First-principles data

formula & case & method & remark & log10 of the equilibrium fractional coverage by the intact molecule at 250 °C, ignoring reactions \\
\hline
pristine Ru(0001) & methoxo(methyl)bis(methylcyclopentadienyl)hafnium adsorbed on a full inhibitor layer of acetylacetone (enol) (bound by Hacac → C5H7O2* + ½ H2; 2.5 per nm²), less one molecule per cell,, A = 1.57 nm², P = 10 Pa & transition-state theory on rev-vdW-DF2//r2SCAN+rVV10 & not checked against measurements; with estimated vibrations & -6.4 \\
bare Mo(110) & tetrakis(dimethylamido)hafnium adsorbed on a full inhibitor layer of acetylacetone (enol) (bound by Hacac → C5H7O2* + ½ H2; 3.3 per nm²), less one molecule per cell,, 1.54 nm² cell, gas at 10 Pa & transition-state theory on rev-vdW-DF2//r2SCAN+rVV10 & not checked against measurements; with estimated vibrations & -9.7 \\
pristine Cu(111) & HfCl4 adsorbed on a full inhibitor layer of acetic acid (bound by AcOH → C2H3O2* + ½ H2; 6.7 per nm²), A = 1.48 nm², P = 10 Pa & transition-state theory on rev-vdW-DF2//r2SCAN+rVV10 & not checked against measurements; the inhibitors move aside, over an unknown barrier; with estimated vibrations & -5.6 \\
amorphous SiO$_2$ with 4.1 OH/nm² & RuO4 adsorbed on a full inhibitor layer of pivalic acid (bound by tBuCOOH + OH* → C5H9O2* + H2O; 2.8 per nm²), A = 1.45 nm², P = 10 Pa & transition-state theory on r2SCAN+rVV10 & not checked against measurements; one patch of a glass that a learned potential made; the slab has a lower form; with estimated vibrations & -6.7 \\
NH$_2$/NH-terminated amorphous Si$_3$N$_4$ (4.3 NH$_2$/nm², 4.3 NH/nm²) & tetrakis(ethylmethylamido)hafnium adsorbed on a full inhibitor layer of acetic acid (bound by AcOH + NH2* → C2H3O2* + NH3; 4.3 per nm²), less one molecule per cell,, A = 1.16 nm², P = 10 Pa & transition-state theory on HSE06-D3(BJ)//r2SCAN+rVV10 & not checked against measurements; crowded by its periodic images; one patch of a glass that a learned potential made; the slab has a lower form; with estimated vibrations & -7.6 \\
amorphous TiO2 with 4.1 OH per nm² & acetic acid adsorbed, 1.46 nm² cell, gas at 10 Pa & transition-state theory on optB88-vdW//r2SCAN+rVV10 & not checked against measurements; one patch of a glass that a learned potential made & -2.2 \\
bare W(110) & (cyclopentadienyl)trimethoxohafnium adsorbed on a full inhibitor layer of aniline (bound by aniline → C6H6N* + ½ H2; 2.0 per nm²), less one molecule per cell,, 1.48 nm² cell, gas at 10 Pa & transition-state theory on optB88-vdW//r2SCAN+rVV10 & not checked against measurements; with estimated vibrations & 0.0 \\
amorphous HfO$_2$ with 6.7 OH/nm² & HfI4 adsorbed on a full inhibitor layer of bis(dimethylamino)dimethylsilane (bound by SiMe2(NMe2)2 + H* → SiC4H12N* + C2H7N; 1.7 per nm²), A = 1.19 nm², P = 10 Pa & transition-state theory on HSE06-D3(BJ)//r2SCAN+rVV10 & not checked against measurements; one patch of a glass that a learned potential made; with estimated vibrations & -5.5 \\